Compound	Space group	Case	Method	Remark	Result
monoclinic SrPb$_{2}$Te$_{2}$Se	C2	-	GLLB-SC	-	m$_{h}$* (harmonic average over directions) 0.286 m_0
cubic Be$_{3}$ZnTe$_{4}$	P$\bar{4}$3m	As dopant on a Te site, 1 in 32	PET-OMAD-S (machine-learned potential)	-	ΔE$_{sub}$ 0.8 eV
rhombohedral Co$_{3}$PtCu$_{3}$	R3m	-	EAM (force field)	without LO-TO splitting	maximum zone-center phonon frequency (no LO-TO splitting) 289 cm^-1
rhombohedral VMoMnFeAl	R3m	neutral Mn monovacancy, 35-atom cell, from the pure elements	PET-OMat-S (machine-learned potential)	-	E$_{form}$ 1.8 eV
tetragonal CaGa$_{2}$SiN$_{4}$	I$\bar{4}$2m	neutral N interstitial, 32-atom cell	r2SCAN+rVV10	-	net magnetic moment of the simulation cell (spin only) 1 Bohr magnetons; largest local spin magnetic moment μ$_{spin}$ 0.355 Bohr magnetons
hexagonal Sc$_{3}$ZnAl$_{3}$Ge$_{2}$	P$\bar{6}$2m	-	PBEsol	-	E$_{f}$ -0.6 eV/atom
A-site-ordered perovskite AgCu$_{3}$V$_{4}$O$_{12}$	-	neutral vanadium antisite on the Cu site, 40-atom cell	r²SCAN	-	mean outward displacement of first-shell atoms from the defect site -0.085 Å; largest displacement magnitude among host-lattice atoms 0.191 Å
orthorhombic CoPt$_{3}$Ni$_{2}$	Cmmm	-	r²SCAN	-	net magnetic moment μ 0.8 μB/atom
orthorhombic Ti$_{3}$Ta$_{2}$NbRu$_{6}$	Fmm2	-	mBEEF	-	mean density of states in a window of roughly ±0.4 eV centred on E$_{F}$ 1.077 states/eV per atom
tetragonal Pt$_{2}$Ag$_{3}$ (101)	I4/mmm	11.0 Å film	SevenNet-0 (machine-learned potential)	-	surface energy σ 1.3 J/m²
HfNbNiSi2	C2/m	(010) surface, 7.6 Å film	HSE06	-	work function Φ 4.3 eV
A15 Ta$_{3}$Sn	-	Sb dopant on a Sn site, 1 in 16	r2SCAN+SOC	-	mean density of states in a window of roughly ±0.4 eV centred on E$_{F}$ 0.909 states/eV per atom
Pt3Al	Pm-3m	-	EAM (force field)	-	G$_{H}$ 60.83 GPa; Young's modulus E in the Hill approximation 168.6 GPa; c$_{11}$ 304.4 GPa; c$_{12}$ 215.6 GPa; c$_{44}$ 75.14 GPa; Poisson's ratio ν$_{H}$ in the Hill approximation 0.385
ScZrIn	P63/mmc	Pb substituting for In, 1 in 12	LDA	doubtful: the cells may differ in a second way, such as a distortion that only some of them made, so their differences needn't come from the stated change	mean density of states in a window of roughly ±0.4 eV centred on E$_{F}$ 1.195 states/eV per atom
tetragonal NiAl$_{8}$	I4/mmm	-	OFR2	-	mean density of states in a window of roughly ±0.4 eV centred on E$_{F}$ 0.427 states/eV per atom
hexagonal MoFeGa	P$\bar{6}$2m	-	r2SCAN+SOC	doubtful: the average over energy may be far from the value at the Fermi level itself, and can even change the other way	mean density of states in a window of roughly ±0.4 eV centred on E$_{F}$ 0.525 states/eV per atom
rhombohedral NiAg$_{2}$Al$_{5}$ (11$\bar{2}$0)	R3m	4.3 Å film	PBEsol	doubtful: the cells may differ in a second way, such as a distortion that only some of them made, so their differences needn't come from the stated change	mean density of states in a window of roughly ±0.2 eV centred on E$_{F}$ 0.499 states/eV per atom
Hg2Cd4SeSTe4	C222, no. 21	-	SG4	-	θ$_{D}$ from the mean sound velocity 153.8 K
ZrCuSn	P63mc	neutral Cu vacancy, 36-atom cell, from the pure elements	r2SCAN+SOC	-	E$_{form}$ 0.3 eV
MnFe3Co	Cmmm	-	PET-OMat-S (machine-learned potential)	-	incompressibility 165 GPa
monoclinic AlGaS$_{2}$I$_{2}$	Pc	-	BEEF-vdW	-	m$_{h}$* (harmonic average over directions) 0.884 m_0; energy relative to the composition-weighted average of GaSI and AlSI in their Pmn21 forms 1.048 meV atom⁻¹
trigonal Co$_{3}$Si$_{2}$ (10$\bar{1}$1)	P$\bar{3}$m1	8.0 Å film	PBEsol	-	surface energy σ 2.4 J/m²
perovskite barium metastannate	-	Sc dopant on a Sn site, 1 in 8	PBEsol	-	unit-cell parameter a 4.128 Å; average bond length at the dopant site (6 nearest neighbors) 2.091 Å; relative change in volume per atom 0.440 %
TiNb3C3	R3m	(11-20) surface, 7.7 Å film	TM	doubtful: it includes the strain energy of another functional's geometry	surface energy σ 3.5 J/m²
tetragonal Ti$_{10}$TaNbSb$_{4}$	I$\bar{4}$2m	-	r2SCAN-L	-	calculated band gap 0.0 eV
hexagonal Co$_{2}$Sn$_{3}$ (0001)	P6$_{3}$/mmc	6.3 Å film	r²SCAN	-	surface energy σ 0.8 J/m²
MgCdZnSe3	Imm2	neutral Cd vacancy, 30-atom cell	PBEsol	-	mean outward displacement of first-shell atoms from the defect site -0.240 Å; largest displacement magnitude among host-lattice atoms 0.291 Å
trigonal RbCrVCl$_{6}$ (11$\bar{2}$0)	P312	12.4 Å film	r²SCAN	-	valence band maximum below the vacuum level 5.4 eV
Nb2W3Si3C8	P3m1	Ga substituting for Si (site 1 of 3), 16.7% Ga	LDA	-	mean density of states in a window of roughly ±0.4 eV centred on E$_{F}$ 0.448 states/eV per atom
Ta4Cr	I4/m	(100) surface, 3.6 Å film	r²SCAN	-	net magnetic moment μ 0.7 μB/atom
orthorhombic CaAuZn$_{2}$ (001)	Cmcm	10.2 Å film	r2SCAN+SOC	-	work function Φ 3.9 eV
monoclinic YAuBi$_{2}$	C2/m	neutral Bi monovacancy (12-fold site), 32-atom cell, from the pure elements	r2SCAN+SOC	doubtful: it includes the strain energy of another functional's geometry	E$_{form}$ 0.3 eV